DFT results

1. Pd2NiMg3 in P4/mmm, no. 123: r2SCAN meta-GGA magnetisation μ_0M 0.032 T, electron spin polarisation at ε_F 5 %
2. CO2 in R-3c, no. 167: r2SCAN+rVV10 energy above the ground-state hull 10 meV per atom, E_coh per atom 5.84 eV per atom, crystal density 1.81 g cm⁻³; vs measured: CO2 (solid, Pa-3): density 1530 kg/m³ (194 K)
3. FeMg2O4 in Fd-3m, no. 227: r2SCAN+U CIE L* 21, CIELAB red-green coordinate a* 48, CIELAB b* -12, C* 49
4. IrZr10Sb5 in I422, no. 97: r2SCAN meta-GGA CIE L* 74, CIELAB red-green coordinate a* 5, CIELAB b* 7, C* 8
5. BaCo2B2 in I4/mmm: r2SCAN meta-GGA ρ × λ (worst axis) 33.9 ×10⁻¹⁶ Ω m²
6. PdCrTi2 in P4/mmm, no. 123: r2SCAN meta-GGA avg. spin mag. moment per Cr integration sphere 1.22 μB
7. TiAuAl in F-43m: r2SCAN meta-GGA shear modulus G 61.5 GPa, Young's modulus E 159 GPa, Poisson's ratio (μ) 0.30, crystal density 8.08 g cm⁻³, bulk modulus B 131 GPa, universal anisotropy index A^U 0.41
8. Au5SnGe in P4/mmm: r2SCAN meta-GGA (remark: metallic, and in good metals electrons carry most of the heat) bulk-to-shear modulus ratio 11.2, speed of sound (longitudinal) 2.87 km s⁻¹, transverse acoustic velocity 0.81 km s⁻¹, average speed of sound 0.92 km s⁻¹, Debye temperature (Θ_D) 103 K, amorphous limit of the lattice thermal conductivity 0.35 W/mK
9. Pd5LaCaGe2 in P4/mmm, no. 123: r2SCAN meta-GGA mean atomic volume 18.7 Å3/atom
10. Al4Au8Y in I4/mmm, no. 139: r2SCAN meta-GGA reflectance at 450 nm 60 %, reflectance at 550 nm 65 %, reflectance at 633 nm 66 %, reflectance at 650 nm 67 %
11. ErDyO2Te in P2_1/m, no. 11: r2SCAN shifted to the HSE06 gap n_∞ 2.37, clamped-ion dielectric permittivity ε(∞) 5.62, real part of the complex refractive index at 589 nm 2.50, double refraction at long wavelengths 0.137, optical birefringence at 589 nm 0.184, Abbe number V_d 14
12. MnONH in R3m: r2SCAN+rVV10 total magnetic moment per atom 0.00 Bohr magnetons per atom
13. WMo9 in P4/mmm: r2SCAN meta-GGA calculated E_g^SOC 0.00 eV
14. Ga2MgTe3Se in P1, no. 1: r2SCAN+rVV10 zz component of the Mg electric-field-gradient tensor in its principal axis system -0.50 ×10²¹ V/m², asymmetry parameter of the electric field gradient at Mg 0.87, Mg quadrupolar coupling magnitude 2.39 MHz, frequency of the uppermost Mg NQR line 0.646 MHz, zz component of the Se electric-field-gradient tensor in its principal axis system -21.0 ×10²¹ V/m², asymmetry parameter of the electric field gradient at Se 0.79
15. AlZn4Cu2 in Cmmm, no. 65: r2SCAN meta-GGA Al quadrupolar coupling magnitude 4.57 MHz, frequency of the uppermost Al NQR line 1.35 MHz
16. Mg2YS3 in P-3m1, no. 164: r2SCAN meta-GGA electronic DOS at the Fermi energy 0.21 per eV per atom
17. BaCuGaGe2 in I-4m2: r2SCAN meta-GGA unscreened Drude plasma frequency ħω_p 3.11 eV, smallest eigenvalue of the unscreened plasma frequency tensor 2.68 eV, lowest bulk plasmon energy 12.96 eV, solar absorptance at zero transmittance 44 %, fraction of daylight transmitted by a 10-nm-thick film 19 %, spectral extent of optical hyperbolicity 0.00 eV
18. Ti2Fe3Pt4 in C2/m: r2SCAN meta-GGA modulus of the Ti atomic spin moment with SO coupling 0.44 μB, modulus of the Pt atomic spin moment with SO coupling 0.19 μB, net spin magnetisation including spin-orbit coupling 8.51 μB per formula unit
19. Cu9Mn3Nd2P7 in P-6, no. 174: r2SCAN meta-GGA average interband contribution to Im(ε) in the 800–2500 nm range 18
20. Mo4Y3LaO14 in P-1, no. 2: r2SCAN+U zz component of the La electric-field-gradient tensor in its principal axis system -12.6 ×10²¹ V/m², asymmetry parameter of the electric field gradient at La 0.52, La quadrupolar coupling magnitude 62.7 MHz, frequency of the uppermost La NQR line 13.1 MHz
21. Fe5V in P4/mmm, no. 123: r2SCAN meta-GGA unscreened Drude plasma frequency ħω_p 4.49 eV, smallest eigenvalue of the unscreened plasma frequency tensor 4.41 eV, lowest bulk plasmon energy 7.13 eV, −ε′/ε″ (633 nm) 0.00, solar absorptance at zero transmittance 40 %, fraction of daylight transmitted by a 10-nm-thick film 21 %
22. Pt2FeAl in P4/mmm: r2SCAN+SOC MAE density -7.84 MJ/m³, MCA energy -2.8 meV per magnetic atom
23. NiSe2 in P-3m1: r2SCAN+rVV10 Ni 3d partial density of states at the Fermi level per eV per Ni atom 0.50, Se 4p partial density of states at the Fermi level per eV per Se atom 0.36
24. Al2AuTi5 in I4/mmm, no. 139: r2SCAN meta-GGA volume dependence of the magnetic moment, ∂ln m/∂ln V 2.80, bulk modulus B 119 GPa
25. Li3Hg2SbO6 in C2/m: r2SCAN meta-GGA calculated SOC-corrected minimum direct gap 1.30 eV
26. Y2MgCoO6 in P21/c: r2SCAN+U average cobalt spin moment with its induced spin polarisation included 1 μB
27. Na2Mg5P4O16 in P-1, no. 2: r2SCAN meta-GGA elastic constant C44 57.4 GPa, elastic constant C55 64.9 GPa, elastic constant C66 46.8 GPa, elastic constant C14 14.6 GPa, elastic constant C15 -17.5 GPa, elastic constant C16 -3.0 GPa
28. AuCu2Pt in Cmmm, no. 65: r2SCAN meta-GGA small-sphere absorption in water over the 400–700 nm range 19 μm²/μm³, small-sphere absorption in water over the 700–1350 nm range 4.6 μm²/μm³
29. Hf2NiLaN4 in Cmcm, no. 63: r2SCAN meta-GGA Ni quadrupolar coupling magnitude 15.8 MHz, frequency of the uppermost Ni NQR line 8.14 MHz, zz component of the Hf electric-field-gradient tensor in its principal axis system 6.78 ×10²¹ V/m², asymmetry parameter of the electric field gradient at Hf 0.67, Hf quadrupolar coupling magnitude 552 MHz, frequency of the uppermost Hf NQR line 113 MHz
30. AlRh3Sc2 in P4/mmm, no. 123: r2SCAN meta-GGA formation energy from the elements -1.08 eV per atom
31. NbTa2Ti3C6 in C2/m, no. 12: r2SCAN meta-GGA small-sphere absorption in water over the 400–700 nm range 11 μm²/μm³, small-sphere absorption in water over the 700–1350 nm range 12 μm²/μm³
32. Ir4Nd3Ge13 in Pm-3n, no. 223: r2SCAN meta-GGA crystal density 9.49 g cm⁻³